Simulation summary

Within TM, aluminum-site nickel in tetragonal Al₂Ru (I4/mmm, No. 139) (1 of 18 replaced) (remark: doubtful: it includes the strain energy of another functional's geometry) is found to have a substitutional energy of 1.33 eV.
Within MACE-MPA-0 (machine-learned potential), monoclinic Bi₃MnPRu (Pm, No. 6) (remark: not the ground state) is found to have an incompressibility of 57 GPa.
Within r2SCAN+D3(BJ), a sheet of orthorhombic Br₆CaTh (Pmma, No. 51) (1-layer) (remark: doubtful: a label or description may not fit the structure that was computed) is found to have an ionization potential (IP) of 6.75 eV.
Within PBEsol+D3, orthorhombic Br₄H₂LiRb (I222, No. 23) is found to have a volume per atom of 25.4 Å^3/atom.
Neutral germanium on the tungsten site (next to 3 Ge and 7 Si) in orthorhombic GeSi₅W₃ (Fmm2, No. 42) (vs. pure elements, 27 atoms/cell) was studied in PET-OMat-S (machine-learned potential), where its defect formation energy equals 4.21 eV.
Indium-site mercury in rhombohedral InNaSe₂ (R-3m, No. 166) (1 of 7 replaced) was studied in LAK, where its total magnetic moment per cell equals 1 μB and its maximum spin magnetic moment on a single atom equals 0.093 μB.
The (110) surface of tetragonal Ir₂MgSc₃ (P4/mmm, No. 123) (8.8 Å thick layer) was studied in GGA-PBEsol (remark: doubtful), where its density of states N(E) averaged over approximately E_F ± 0.2 eV equals 0.842 states/eV per atom.
tetragonal As₄La₂MnPt₃ (P-4m2, No. 115) was studied in r²SCAN (remark: not the ground state), where its density of states N(E) averaged over approximately E_F ± 0.4 eV equals 0.341 states/eV per atom, its spin polarisation near the Fermi level equals -11.82 % and its maximum spin magnetic moment on a single atom equals 4.056 μB.
The (11-20) surface of trigonal CuGa₃Sc₂ (P3m1, No. 156) (4.2 Å thick layer) was studied in HISS, where its work function equals 4.24 eV.
Within SCAN, hexagonal Ni₅Sc (P6/mmm, No. 191) is found to have a computed electronic band gap of 0.00 eV.
Within GGA-PBEsol, TaNb4Se4 (I4/m) is found to have a volume per atom of 18.3 Å^3/atom.
Within HISS, the (11-20) surface of rhombohedral Pd₃Sc₂Sn₂ (R3m, No. 160) (9.1 Å thick layer) (remark: doubtful: it includes the strain energy of another functional's geometry) is found to have a surface energy γ of 1.34 J/m^2.
The (110) surface of cubic IrLiSbSc (F-43m, No. 216) (4.5 Å thick layer) was studied in HISS (remark: doubtful: it includes the strain energy of another functional's geometry), where its surface energy γ equals 1.24 J/m^2.
The neutral potassium vacancy in triclinic B₂K₂S₇ (P-1, No. 2) (vs. pure elements, 44 atoms/cell) was studied in HSE (remark: doubtful: it includes the strain energy of another functional's geometry), where its defect formation energy equals 4.00 eV.
Mg9LaRh3 (P-1) was studied in rev-vdW-DF2, where its density of states N(E) averaged over approximately E_F ± 0.4 eV equals 0.641 states/eV per atom.
Neutral antimony on the bismuth site in cubic BiSb₃Y₄ (Pm-3m, No. 221) (supercell size: 32 atoms) was studied in B3LYP, where its computed ε(lowest unoccupied) − ε(highest occupied) equals 0.000 eV.